[HSE06 ΔSCF on r²SCAN geometries] wurtzite ZnO (P63mc), As on O's site, charge -1, atom: Zn with 3 O at 1.99 Å and 1 As at 2.28 Å, 2.3 Å from the defect (remark: such values missed their lab check, which had only other elements): Zn 2p core-electron binding energy shift (ΔCEBE) relative to the pristine lattice = -0.70 eV